Relaxed structures from a DFT study of randomly placed Zn atoms on Al sites in Al3Sc (Pm-3m); 12.0 per 100 lattice sites, or 16% of the Al sites

They can include metastable forms, forms that only their symmetry keeps from distorting, and reference structures, such as a clean host or a free molecule. Many lattices were held, and may come from another functional. Learned potentials proposed many of the starting structures, and made any amorphous part.

A periodic cell (131 Al, 52 Sc and 25 Zn atoms), relaxed in PBEsol with the lattice free:
208
Lattice="0.0004 8.1108 -12.1665 0.0003 12.167 8.1116 16.2515 0.0005 -0.0002" pbc="T T T"
Sc 0 8.118 -12.157
Sc 4.068 8.109 -12.155
Sc 12.178 8.123 -12.155
Al 2.029 8.093 -10.127
Al 6.099 8.11 -10.139
Al 10.161 8.091 -10.116
Al 14.223 8.112 -10.14
Al 4.062 10.136 -10.129
Al 8.124 10.136 -10.138
Al 12.206 10.142 -10.115
Al 16.239 10.138 -10.119
Zn 2.031 6.071 -8.111
Al 6.099 6.077 -8.115
Zn 10.157 6.082 -8.106
Al 14.225 6.089 -8.103
Sc 0.004 8.108 -8.107
Sc 4.069 8.106 -8.116
Sc 8.109 8.124 -8.114
Sc 12.2 8.103 -8.123
Al 2.043 10.137 -8.105
Al 6.075 10.149 -8.086
Al 10.168 10.122 -8.088
Zn 14.223 10.149 -8.108
Sc 0.019 12.181 -8.107
Sc 4.06 12.186 -8.121
Sc 8.128 12.156 -8.108
Sc 12.17 12.192 -8.098
Al 6.111 14.196 -8.103
Al 10.133 14.222 -8.072
Al 14.229 4.064 -6.083
Al 0.057 6.069 -6.096
Al 4.017 6.069 -6.097
Al 8.16 6.099 -6.105
Al 12.146 6.104 -6.098
Al 2.048 8.144 -6.081
Al 6.08 8.12 -6.082
Zn 10.162 8.107 -6.091
Al 14.221 8.122 -6.095
Zn 4.06 10.147 -6.078
Al 8.142 10.134 -6.08
Al 12.193 10.128 -6.098
Al 16.246 10.139 -6.081
Al 2.047 12.131 -6.066
Al 6.095 12.193 -6.062
Al 10.142 12.209 -6.06
Al 14.217 12.157 -6.102
Al 4.067 14.184 -6.061
Zn 8.131 14.204 -6.064
Al 12.159 14.224 -6.055
Al 16.245 14.198 -6.076
Al 2.03 16.218 -6.084
Al 6.123 16.184 -6.059
Zn 10.157 16.211 -6.073
Al 14.195 16.296 -6.084
Sc 4.067 4.046 -4.057
Sc 8.118 4.072 -4.063
Sc 12.195 4.064 -4.066
Al 6.076 6.085 -4.056
Al 10.159 6.1 -4.065
Al 14.228 6.087 -4.066
Sc 0.003 8.095 -4.065
Sc 4.064 8.108 -4.059
Sc 8.109 8.119 -4.052
Zn 2.024 10.135 -4.058
Al 10.162 10.135 -4.074
Al 6.068 10.16 -4.055
Sc 8.126 12.145 -4.06
Sc 12.205 12.154 -4.066
Sc 16.24 12.176 -4.074
Zn 6.112 14.186 -4.063
Zn 10.148 14.202 -4.064
Sc 0.004 16.222 -4.066
Sc 4.048 16.225 -4.053
Sc 12.196 16.225 -4.052
Al 10.19 18.227 -4.102
Al 2.02 18.265 -4.079
Sc 8.143 20.265 -4.059
Sc 0.003 4.058 -4.041
Al 2.049 6.081 -4.047
Sc 12.205 8.12 -4.045
Al 14.249 10.142 -4.036
Sc 4.053 12.169 -4.049
Al 2.022 14.183 -4.028
Al 14.211 14.204 -4.035
Sc 8.134 16.238 -4.038
Al 6.096 18.24 -4.048
Zn 14.215 18.255 -4.044
Al 10.171 12.204 -2.055
Al 8.097 14.173 -2.072
Al 0.016 2.011 -2.028
Al 4.043 2.017 -2.029
Al 8.145 2.026 -2.046
Al 12.174 2.023 -2.04
Al 10.16 4.047 -2.045
Al 2.05 4.098 -2.013
Al 6.08 4.067 -2.031
Al 14.223 4.059 -2.025
Al 0.01 6.092 -2.011
Zn 4.054 6.084 -2.02
Al 8.13 6.087 -2.033
Al 12.195 6.083 -2.032
Al 2.031 8.114 -2.026
Al 6.077 8.097 -2.031
Al 10.154 8.118 -2.037
Al 14.242 8.129 -2.02
Zn -0.001 10.143 -2.031
Al 4.05 10.146 -2.049
Al 8.116 10.155 -2.027
Al 12.188 10.152 -2.021
Al 1.996 12.136 -2.039
Zn 6.092 12.171 -2.032
Al 14.241 12.176 -2.022
Zn 0.002 14.181 -2.026
Al 4.095 14.171 -2.042
Zn 12.19 14.19 -2.039
Al 2.017 16.221 -2.011
Al 6.096 16.207 -2.046
Al 10.178 16.185 -2.041
Al 14.22 16.207 -2.043
Al 4.043 18.241 -2.017
Al 8.158 18.242 -2.013
Al 12.19 18.237 -2.038
Al 16.247 18.241 -2.032
Al 2.028 2.022 -0.005
Al 6.103 2.022 -0.01
Al 10.159 2.031 0.016
Al 14.218 2.016 -0.013
Sc 4.07 4.036 0.008
Sc 16.244 4.049 0.003
Sc 8.123 4.06 -0.004
Sc 12.196 4.056 0.005
Zn 2.04 6.097 -0.007
Al 6.067 6.087 -0.013
Al 10.16 6.084 -0.008
Al 14.232 6.098 0.026
Sc 4.066 8.134 -0.011
Sc 8.124 8.114 0.001
Sc 12.186 8.107 -0.015
Sc 16.25 8.114 -0.005
Al 2.007 10.115 0.013
Al 10.175 10.147 0.009
Al 14.218 10.126 0.02
Al 6.091 10.161 -0.022
Sc 4.032 12.158 0.002
Sc 8.148 12.175 0.002
Sc 12.193 12.168 0
Sc 16.25 12.157 0.027
Al 2.014 14.209 -0.012
Al 6.095 14.168 -0.009
Al 10.177 14.201 -0.021
Al 14.221 14.189 -0.023
Sc 4.079 16.208 -0.014
Sc 8.122 16.198 -0.01
Sc 12.202 16.224 0.004
Sc 16.232 16.224 -0.006
Al 2.028 4.069 2.01
Al 6.092 4.062 2.03
Al 10.158 4.064 2.035
Al 0.028 6.113 2.018
Al 4.021 6.106 2.001
Al 8.126 6.086 2.033
Al 12.197 6.104 2.032
Zn 2.023 8.111 2.028
Al 6.079 8.116 2.02
Al 10.183 8.13 2.034
Zn 14.221 8.126 2.038
Al 4.04 10.123 2.029
Al 8.125 10.145 2.021
Zn 12.207 10.126 2.047
Al 16.228 10.102 2.046
Al 14.205 12.133 2.042
Al 2.021 12.161 2.038
Al 6.091 12.166 2.014
Al 10.179 12.162 2.045
Al 0.009 14.209 2.022
Al 4.038 14.205 2.02
Al 8.151 14.19 2.041
Al 12.179 14.19 2.029
Zn 2.03 16.222 2.018
Al 6.092 16.22 2.022
Al 10.157 16.22 2.021
Al 14.225 4.044 2.052
Al 14.221 6.105 4.049
Sc 8.121 8.129 4.034
Zn 14.201 10.128 4.035
Sc 4.068 12.17 4.044
Sc 16.246 12.172 4.044
Al 2.035 6.099 4.057
Sc -0.001 8.106 4.079
Sc 4.074 8.104 4.073
Sc 12.188 8.096 4.061
Al 2.022 10.138 4.064
Al 6.088 10.134 4.061
Al 10.204 10.129 4.079
Sc 8.127 12.146 4.058
Sc 12.194 12.179 4.054
Al 2.031 14.199 4.061
Al 6.105 14.193 4.056
Zn 10.156 14.2 4.051
Al 14.218 14.186 4.064
Al 4.051 10.149 6.084
Al 8.14 10.111 6.082
Zn 12.193 10.135 6.071
Al 16.247 10.157 6.081
Al 14.206 12.104 6.085
Zn 2.031 12.167 6.078
Al 6.094 12.159 6.084
Al 10.177 12.177 6.069

A periodic cell (131 Al, 52 Sc and 25 Zn atoms), relaxed in PBEsol with the lattice free:
208
Lattice="-12.1751 -8.1142 -4.0636 -8.1151 4.0628 12.1745 -4.0651 12.1765 -8.1175" pbc="T T T"
Al -12.18 6.087 -10.166
Zn -14.22 4.058 -10.138
Al -14.23 6.085 -8.191
Al -14.19 -2.026 -8.101
Zn -14.209 2.045 -8.124
Sc -16.261 4.064 -8.106
Sc -12.166 4.076 -8.115
Al -10.149 6.097 -8.113
Sc -12.175 8.109 -8.12
Sc -8.129 8.123 -8.114
Al -6.095 10.157 -8.105
Zn -12.18 -2.031 -6.092
Al -14.197 0.004 -6.1
Al -10.168 -0.013 -6.087
Al -16.233 2.012 -6.106
Al -12.186 2.025 -6.106
Al -8.132 2.032 -6.087
Al -14.21 4.047 -6.112
Al -18.278 4.072 -6.095
Al -10.147 4.066 -6.087
Al -16.233 6.097 -6.1
Al -12.189 6.097 -6.086
Al -8.124 6.096 -6.087
Al -14.192 8.125 -6.096
Al -6.094 8.129 -6.081
Al -10.169 8.155 -6.062
Al -8.154 10.173 -6.068
Al -4.027 10.177 -6.066
Al -6.076 12.208 -6.106
Sc -12.169 -4.057 -4.07
Al -14.189 -2.048 -4.067
Al -10.165 -2.035 -4.058
Sc -16.22 0.001 -4.053
Sc -8.118 -0.012 -4.072
Al -18.27 2.016 -4.088
Al -10.135 2.032 -4.051
Al -6.092 2.035 -4.056
Sc -16.244 4.061 -4.08
Sc -12.165 4.051 -4.076
Sc -8.126 4.079 -4.061
Al -18.27 6.094 -4.061
Sc -16.228 8.122 -4.06
Sc -12.188 8.109 -4.068
Sc -8.121 8.112 -4.071
Sc -4.059 8.109 -4.069
Al -14.165 10.153 -4.065
Zn -10.172 10.156 -4.064
Sc -8.1 12.196 -4.056
Sc -12.179 0.013 -4.045
Al -14.203 2.048 -4.038
Sc -4.059 4.069 -4.044
Al -14.19 6.071 -4.026
Al -10.17 6.113 -4.009
Al -6.092 6.102 -4.044
Al -6.096 10.137 -4.046
Al -8.153 10.118 -2.053
Al -10.169 12.14 -2.066
Zn -12.19 -6.076 -2.042
Zn -14.187 -4.071 -2.049
Zn -10.165 -4.054 -2.031
Al -12.174 -2.062 -2.035
Al -16.212 -2.04 -2.031
Al -8.137 -2.037 -2.026
Al -14.199 0.001 -2.03
Al -10.136 0.046 -2.018
Al -6.111 0.013 -2.022
Al -16.229 2.046 -2.041
Zn -8.126 2.033 -2.031
Al -4.041 2.033 -2.023
Al -12.182 2.058 -2.013
Al -10.15 4.034 -2.01
Al -6.111 4.043 -2.03
Al -18.265 4.059 -2.043
Zn -14.196 4.066 -2.033
Al -2.022 4.055 -2.011
Al -20.299 6.086 -2.036
Al -16.229 6.077 -2.032
Zn -12.178 6.089 -2.029
Al -8.116 6.114 -2.022
Al -4.084 6.104 -2.024
Al -18.258 8.136 -2.021
Al -14.166 8.126 -2.034
Zn -10.166 8.137 -2.039
Zn -6.099 8.12 -2.028
Zn -12.159 10.131 -2.05
Al -16.24 10.151 -2.025
Al -14.187 -6.058 -0.04
Sc -16.239 -4.067 -0.019
Sc -12.172 -4.044 0.016
Al -14.221 -2.04 -0.003
Al -10.129 -2.033 -0.002
Al -6.106 -2.015 0.03
Sc -16.236 0.015 -0.017
Sc -12.181 -0.012 -0.01
Sc -8.117 -0.002 -0.009
Sc -4.062 -0.004 -0.01
Al -18.269 2.032 -0.004
Al -14.198 2.048 -0.016
Zn -10.138 2.035 -0.014
Al -6.101 2.019 -0.002
Zn -2.021 2.045 0.017
Sc -20.296 4.067 0
Sc -16.247 4.055 -0.004
Sc -12.175 4.072 0.018
Sc -8.11 4.071 -0.001
Sc -4.081 4.07 -0.011
Al -22.325 6.107 0.004
Al -18.255 6.103 0.014
Al -14.206 6.076 -0.029
Al -10.148 6.101 -0.029
Al -6.104 6.112 0
Sc -20.299 8.121 -0.013
Sc -16.218 8.121 -0.018
Sc -12.185 8.104 0.012
Sc -8.131 8.13 0.004
Al -14.177 10.15 0.001
Al -10.188 10.13 -0.021
Zn -18.261 10.155 -0.01
Sc -12.176 12.199 -0.013
Sc -8.137 12.164 -0.014
Al -10.15 14.22 -0.021
Al -14.225 -4.036 2.02
Zn -16.238 -2.032 2.019
Al -12.17 -2.024 2.03
Zn -8.094 -2.014 2.047
Al -18.252 -0.012 2.025
Al -14.217 -0.011 2.021
Al -10.125 0.004 2.009
Zn -6.091 -0.006 2.039
Al -20.298 2.029 2.031
Al -16.241 2.032 2.029
Al -12.162 2.028 2.007
Al -8.119 2.021 2
Al -4.045 2.035 2.003
Al -22.321 4.072 2.038
Al -18.258 4.085 2.029
Al -14.226 4.079 2.018
Al -10.129 4.07 2.014
Al -6.092 4.088 2.026
Al -20.34 6.12 2.038
Zn -16.233 6.095 2.024
Al -12.179 6.096 2.026
Zn -8.122 6.096 2.031
Al -18.26 8.13 2.008
Al -14.213 8.117 2.023
Al -10.147 8.112 2.026
Al -6.1 8.102 2.026
Al -16.253 10.148 2.007
Al -8.125 10.14 2.025
Zn -12.176 10.15 2.016
Al -18.276 12.166 2.012
Al -14.192 12.171 2.028
Al -10.166 12.164 2.025
Al -12.178 14.201 2.027
Al -18.245 -2.041 4.018
Al -14.212 -2.022 4.042
Sc -20.297 -0.021 4.043
Al -6.083 2.021 4.043
Sc -8.109 4.048 4.037
Sc -20.287 4.072 4.043
Sc -12.184 4.06 4.029
Al -18.259 6.101 4.035
Sc -12.179 8.116 4.048
Al -10.163 10.147 4.048
Al -14.196 10.153 4.039
Sc -16.224 -4.057 4.071
Sc -16.236 0.012 4.068
Sc -12.162 0.003 4.054
Sc -8.127 0.033 4.054
Al -18.282 2.031 4.068
Al -14.198 2.031 4.054
Al -10.145 2.054 4.072
Sc -16.236 4.056 4.068
Al -14.21 6.094 4.057
Al -10.148 6.07 4.08
Al -6.081 6.074 4.082
Sc -16.236 8.132 4.06
Sc -8.12 8.117 4.071
Sc -12.177 12.193 4.077
Al -18.258 -4.046 6.087
Al -20.308 -2.018 6.1
Al -16.229 -2.021 6.095
Al -18.28 0.008 6.09
Al -14.194 -0.008 6.097
Al -10.122 -0.012 6.082
Al -16.228 2.032 6.087
Al -4.075 2.049 6.082
Al -12.155 2.054 6.082
Al -8.112 2.06 6.082
Al -14.181 4.083 6.083
Zn -10.148 4.075 6.083
Zn -6.086 4.067 6.086
Al -8.117 6.05 6.075
Zn -12.181 6.081 6.085
Al -14.193 8.11 6.089
Al -10.163 8.101 6.084
Al -12.175 10.141 6.082
Sc -16.243 0.01 8.107
Sc -12.152 0.013 8.113
Al -14.202 2.024 8.114
Al -10.14 2.054 8.102
Sc -12.189 4.056 8.135
Sc -8.115 4.067 8.138
Al -10.168 6.072 8.07
Al -18.283 -2.024 8.183
Al -12.179 2.029 10.151
Al -10.15 4.076 10.152
Sc -8.113 4.053 12.16

A periodic cell (131 Al, 52 Sc and 25 Zn atoms), relaxed in PBEsol with the lattice free:
208
Lattice="-4.0607 12.1822 0.0014 0.0008 -0.0015 -16.2171 -16.2371 -4.0588 0.0004" pbc="T T T"
Al -14.222 -2.036 -16.195
Sc -12.192 -0.017 -16.211
Sc -8.123 0.013 -16.203
Al -14.205 2.03 -16.205
Al -10.168 2.025 -16.21
Al -6.087 2.025 -16.212
Al -2.007 2.055 -16.177
Al -14.222 6.11 -16.17
Zn -2.042 6.08 -16.211
Sc -4.059 8.128 -16.211
Sc -4.058 12.177 -16.21
Al -12.162 -2.051 -14.188
Zn -16.238 -2.023 -14.181
Al -14.22 -0.006 -14.186
Al -10.162 0.018 -14.192
Al -6.082 -0.021 -14.197
Al -2.012 0.005 -14.183
Al -16.289 2.009 -14.211
Zn -12.182 2.03 -14.189
Al -8.111 2.031 -14.184
Al -4.049 2.046 -14.188
Al -18.253 4.068 -14.205
Al -14.209 4.05 -14.195
Al -10.163 4.065 -14.207
Al -6.077 4.082 -14.202
Zn -2.02 4.056 -14.197
Zn -16.241 6.1 -14.194
Al -12.171 6.1 -14.207
Al -8.127 6.084 -14.23
Al -4.024 6.069 -14.223
Al -18.262 8.107 -14.183
Zn -14.22 8.126 -14.193
Al -10.153 8.126 -14.22
Al -6.085 8.094 -14.205
Al -12.176 10.139 -14.202
Al -8.122 10.155 -14.197
Al -4.072 10.153 -14.192
Al -14.233 -2.035 -12.173
Al -10.139 -2.048 -12.175
Sc -12.181 -0.017 -12.157
Sc -8.111 -0.014 -12.163
Sc -4.05 0.006 -12.165
Al -14.195 2.032 -12.186
Al -10.161 2.035 -12.179
Al -6.085 2.027 -12.159
Al -2.007 2.042 -12.199
Sc -16.232 4.045 -12.177
Sc -12.181 4.082 -12.162
Sc -8.118 4.074 -12.168
Sc -4.061 4.062 -12.15
Al -18.257 6.07 -12.159
Al -14.226 6.11 -12.212
Al -10.145 6.109 -12.153
Al -6.083 6.106 -12.156
Al -2.035 6.09 -12.159
Sc -12.169 8.121 -12.17
Sc -8.12 8.107 -12.197
Sc -4.058 8.119 -12.192
Sc -16.232 0.018 -12.143
Sc -16.252 8.13 -12.142
Al -10.124 10.132 -12.127
Al -6.111 10.127 -12.126
Sc -4.065 12.155 -12.142
Al -16.261 -2.036 -10.125
Al -12.182 -2.032 -10.126
Al -14.211 0.004 -10.127
Al -10.138 -0.008 -10.141
Al -6.068 -0.035 -10.119
Al -2.041 -0.03 -10.104
Al -12.177 2.035 -10.149
Al -8.111 2.027 -10.14
Al -4.037 2.019 -10.118
Al -16.252 2.05 -10.134
Al -2.035 4.049 -10.131
Zn -18.278 4.06 -10.137
Al -14.214 4.068 -10.141
Al -10.142 4.063 -10.136
Al -6.089 4.064 -10.137
Al -16.256 6.067 -10.147
Al -12.168 6.109 -10.139
Al -8.116 6.132 -10.136
Al -4.062 6.126 -10.14
Al -18.277 8.123 -10.127
Al -14.201 8.117 -10.146
Zn -10.123 8.138 -10.121
Zn -6.098 8.137 -10.128
Al -12.144 10.13 -10.114
Zn -8.121 10.124 -10.119
Al -4.078 10.107 -10.115
Al -14.195 -2.01 -8.071
Al -10.153 -2.034 -8.091
Sc -16.244 0.014 -8.119
Sc -12.166 0.012 -8.125
Sc -8.119 0.008 -8.103
Sc -4.066 0.001 -8.111
Al -14.211 2.024 -8.085
Al -10.142 2.037 -8.108
Al -6.066 2.029 -8.096
Zn -2.038 2.025 -8.109
Sc -16.232 4.06 -8.09
Sc -12.18 4.065 -8.106
Sc -8.106 4.067 -8.104
Sc -4.07 4.08 -8.117
Al -18.273 6.069 -8.113
Al -14.211 6.088 -8.109
Al -10.146 6.114 -8.113
Al -6.087 6.111 -8.117
Al -2.033 6.097 -8.12
Sc -20.281 8.12 -8.106
Sc -16.238 8.106 -8.12
Sc -12.197 8.112 -8.096
Sc -8.11 8.112 -8.088
Sc -4.059 8.106 -8.078
Zn -10.129 10.141 -8.129
Zn -6.105 10.149 -8.126
Al -16.241 -2.009 -6.104
Zn -12.181 -2.025 -6.083
Zn -14.204 0.001 -6.084
Al -10.167 -0.016 -6.076
Al -6.068 0.025 -6.079
Al -2.043 0.033 -6.118
Al -16.249 2.013 -6.063
Al -12.192 2.013 -6.081
Al -8.11 2.03 -6.063
Zn -4.063 2.034 -6.081
Al -18.266 4.044 -6.064
Al -2.045 4.037 -6.088
Al -14.207 4.08 -6.058
Al -10.147 4.062 -6.079
Al -16.227 6.098 -6.06
Al -12.196 6.095 -6.058
Al -8.1 6.09 -6.061
Al -18.251 8.128 -6.083
Al -14.224 8.127 -6.057
Al -10.146 8.138 -6.101
Al -6.091 8.123 -6.077
Al -12.155 10.155 -6.097
Al -8.113 10.162 -6.116
Al -4.079 10.155 -6.087
Al -6.071 4.036 -6.043
Al -4.064 6.076 -6.049
Sc -16.24 -4.04 -4.078
Al -14.193 -2.01 -4.103
Al -10.16 -2.024 -4.052
Sc -8.121 -0.013 -4.065
Sc -4.048 -0.017 -4.052
Al -14.221 2.024 -4.062
Zn -6.083 2.033 -4.056
Al -2.052 2.034 -4.068
Zn -14.198 6.095 -4.051
Al -10.147 6.104 -4.05
Zn -6.088 6.086 -4.052
Zn -2.04 6.086 -4.058
Sc -8.126 8.141 -4.052
Sc -4.062 8.121 -4.06
Al -10.145 10.167 -4.05
Sc -16.248 -0.013 -4.046
Sc -12.179 0.012 -4.048
Al -10.141 2.013 -4.034
Sc -12.164 4.044 -4.046
Sc -16.243 4.064 -4.048
Sc -8.138 4.062 -4.044
Sc -4.05 4.064 -4.036
Al -18.282 6.088 -4.034
Sc -16.249 8.122 -4.038
Sc -12.165 8.144 -4.048
Al -6.075 10.152 -4.032
Al -16.242 -2.036 -2.026
Al -12.172 -2.017 -2.037
Al -8.12 -2.013 -2.011
Al -14.204 -0.001 -2.036
Zn -10.148 -0.001 -2.019
Al -6.095 0.001 -2.025
Al -2.013 -0.008 -2.027
Al -16.266 2.034 -2.03
Al -12.168 2.018 -2.013
Al -8.124 2.014 -2.038
Al -4.069 2.027 -2.048
Al -18.284 4.043 -2.024
Al -14.207 4.077 -2.037
Al -10.148 4.087 -2.006
Al -6.095 4.073 -2.045
Al -2.034 4.092 -2.017
Al -16.222 6.088 -2.029
Al -12.186 6.096 -2.028
Al -8.1 6.097 -2.011
Al -4.07 6.098 -2.022
Al -18.287 8.118 -2.033
Al -14.206 8.102 -2.033
Al -10.146 8.129 -1.996
Al -6.077 8.11 -2.028
Al -8.138 10.155 -2.008
Zn -4.059 10.152 -2.031
Al -10.144 -2.028 -0.001
Sc -16.223 0.003 -0.017
Sc -4.043 0.018 0.001
Sc -8.115 4.039 -0.005
Sc -4.069 4.041 -0.02
Sc -16.232 4.059 -0.008
Sc -12.192 4.069 -0.008
Al -18.263 6.087 -0.007
Zn -10.138 6.102 -0.011
Zn -6.083 6.086 -0.001
Sc -16.248 8.134 -0.02
Sc -12.188 8.124 -0.008
Sc -8.106 8.133 0.001
Zn -10.148 10.159 0.001
Al -6.081 10.151 -0.017
